DFT results

* KBiP2Se6 in P21: r2SCAN and r2SCAN+rVV10 (remark: signs depend on the cell's orientation) electro-optic tensor element r22 -27.4 pm/V, electro-optic tensor element r12 -8.13 pm/V, electro-optic tensor element r61 -7.23 pm/V, electro-optic tensor element r52 6.45 pm/V, electro-optic tensor element r41 2.49 pm/V, electro-optic tensor element r43 0.52 pm/V
* TiRuTe in F-43m: DFT (r2SCAN) (remark: signs depend on the cell's orientation) electro-optic tensor element r41 -0.99 pm/V
* Ag2SnSiS4 in Pmn21: DFT (r2SCAN) (remark: signs depend on the cell's orientation) electro-optic tensor element r51 4.62 pm/V, electro-optic tensor element r13 1.53 pm/V, electro-optic tensor element r42 1.46 pm/V, electro-optic tensor element r23 0.80 pm/V, electro-optic tensor element r33 -0.22 pm/V
* MgCdTe2 in Pm: r2SCAN and r2SCAN+rVV10 (remark: signs depend on the cell's orientation) electro-optic tensor element r51 0.89 pm/V, electro-optic tensor element r13 0.79 pm/V, electro-optic tensor element r53 -0.15 pm/V, electro-optic tensor element r31 0.07 pm/V
* AgMgGaSe3 in Cm: r2SCAN and r2SCAN+rVV10 (remark: signs depend on the cell's orientation) electro-optic tensor element r11 3.98 pm/V, electro-optic tensor element r31 -2.68 pm/V, electro-optic tensor element r53 -2.65 pm/V, electro-optic tensor element r33 -2.41 pm/V, electro-optic tensor element r51 -1.43 pm/V, electro-optic tensor element r62 1.23 pm/V
* Cs2LiVO4 in Cmc21: DFT (r2SCAN) (remark: signs depend on the cell's orientation) electro-optic tensor element r13 -3.63 pm/V, electro-optic tensor element r51 -3.62 pm/V, electro-optic tensor element r33 3.22 pm/V, electro-optic tensor element r23 0.63 pm/V, electro-optic tensor element r42 0.54 pm/V
* LaTiTaO6 in C2: DFT (r2SCAN) (remark: signs depend on the cell's orientation) electro-optic tensor element r63 0.35 pm/V, electro-optic tensor element r61 -0.33 pm/V
* Zn3SeS2 in Cc: DFT (r2SCAN) (remark: signs depend on the cell's orientation) electro-optic tensor element r23 -1.14 pm/V, electro-optic tensor element r13 -1.14 pm/V, electro-optic tensor element r31 0.01 pm/V, electro-optic tensor element r53 0.00 pm/V
* CdZnS2 in Cm: DFT (r2SCAN) (remark: signs depend on the cell's orientation) electro-optic tensor element r51 -1.11 pm/V, electro-optic tensor element r62 1.09 pm/V, electro-optic tensor element r21 1.05 pm/V, electro-optic tensor element r13 -1.02 pm/V
* Be2GeSiP4 in I-4: DFT (r2SCAN) (remark: signs depend on the cell's orientation) electro-optic tensor element r63 -1.08 pm/V, electro-optic tensor element r41 -0.98 pm/V, electro-optic tensor element r51 0.03 pm/V, electro-optic tensor element r13 -0.01 pm/V
* Cd2Zn2Te3Se in C2: r2SCAN and r2SCAN+rVV10 (remark: signs depend on the cell's orientation) electro-optic tensor element r32 -3.46 pm/V, electro-optic tensor element r43 -3.38 pm/V, electro-optic tensor element r61 3.33 pm/V, electro-optic tensor element r12 3.19 pm/V, electro-optic tensor element r41 -2.55 pm/V, electro-optic tensor element r52 -2.48 pm/V
* Bi2TiO5 in Cmc21: DFT (r2SCAN) (remark: signs depend on the cell's orientation) electro-optic tensor element r42 5.89 pm/V, electro-optic tensor element r23 5.08 pm/V, electro-optic tensor element r13 -0.84 pm/V, electro-optic tensor element r51 0.83 pm/V, electro-optic tensor element r33 -0.34 pm/V
* LaP2 in Cc: DFT (r2SCAN) (remark: signs depend on the cell's orientation) electro-optic tensor element r53 0.49 pm/V, electro-optic tensor element r31 0.33 pm/V, electro-optic tensor element r51 0.18 pm/V, electro-optic tensor element r13 0.01 pm/V
* NH4Be2(BO3)F2 in R3: r2SCAN and r2SCAN+rVV10 (remark: signs depend on the cell's orientation) electro-optic tensor element r33 -0.85 pm/V, electro-optic tensor element r22 -0.73 pm/V, electro-optic tensor element r11 0.66 pm/V, electro-optic tensor element r51 -0.41 pm/V, electro-optic tensor element r13 0.15 pm/V, electro-optic tensor element r41 -0.15 pm/V
* Ba6Nb2O11 in P1: DFT (r2SCAN) (remark: signs depend on the cell's orientation) electro-optic tensor element r22 1.10 pm/V, electro-optic tensor element r21 0.64 pm/V, electro-optic tensor element r32 -0.55 pm/V, electro-optic tensor element r52 0.48 pm/V, electro-optic tensor element r61 0.45 pm/V, electro-optic tensor element r13 0.40 pm/V
* Mg3Si4O10(O2) in Cc: r2SCAN and r2SCAN+rVV10 (remark: signs depend on the cell's orientation) electro-optic tensor element r53 0.00 pm/V, electro-optic tensor element r31 0.00 pm/V
* LaPdSbO6 in P312: DFT (r2SCAN) (remark: signs depend on the cell's orientation) electro-optic tensor element r22 -1.65 pm/V, electro-optic tensor element r41 -0.63 pm/V
* CdZnSeS in P3m1: DFT (r2SCAN) (remark: signs depend on the cell's orientation) electro-optic tensor element r33 -4.07 pm/V, electro-optic tensor element r51 0.42 pm/V, electro-optic tensor element r22 -0.34 pm/V, electro-optic tensor element r13 0.17 pm/V
* Au2SnS3 in Cmc21: r2SCAN and r2SCAN+rVV10 (remark: signs depend on the cell's orientation) electro-optic tensor element r23 1.96 pm/V, electro-optic tensor element r13 1.87 pm/V, electro-optic tensor element r51 1.78 pm/V, electro-optic tensor element r42 1.52 pm/V, electro-optic tensor element r33 -0.18 pm/V
* BaMgTe2O7 in Ama2: DFT (r2SCAN) (remark: signs depend on the cell's orientation) electro-optic tensor element r23 1.58 pm/V, electro-optic tensor element r13 1.55 pm/V, electro-optic tensor element r33 1.32 pm/V, electro-optic tensor element r51 0.94 pm/V, electro-optic tensor element r42 0.54 pm/V
* LiSrB3S6 in Cc: DFT (r2SCAN) (remark: signs depend on the cell's orientation) electro-optic tensor element r62 -1.32 pm/V, electro-optic tensor element r51 -1.02 pm/V, electro-optic tensor element r21 -1.01 pm/V, electro-optic tensor element r11 0.85 pm/V, electro-optic tensor element r31 -0.74 pm/V, electro-optic tensor element r42 0.63 pm/V
* MgBeSi2P4 in I-4: DFT (r2SCAN) (remark: signs depend on the cell's orientation) electro-optic tensor element r63 1.72 pm/V, electro-optic tensor element r41 1.54 pm/V, electro-optic tensor element r13 -0.37 pm/V, electro-optic tensor element r51 -0.30 pm/V
* Rb2LiAsO4 in Cmc21: DFT (r2SCAN) (remark: signs depend on the cell's orientation) electro-optic tensor element r51 -1.79 pm/V, electro-optic tensor element r13 -1.73 pm/V, electro-optic tensor element r33 1.58 pm/V, electro-optic tensor element r42 0.56 pm/V, electro-optic tensor element r23 0.35 pm/V
* Ta3Sb(PO4)6 in R3: DFT (r2SCAN) (remark: signs depend on the cell's orientation) electro-optic tensor element r33 -2.45 pm/V, electro-optic tensor element r41 0.66 pm/V, electro-optic tensor element r51 -0.43 pm/V, electro-optic tensor element r22 0.37 pm/V, electro-optic tensor element r13 -0.31 pm/V, electro-optic tensor element r11 -0.29 pm/V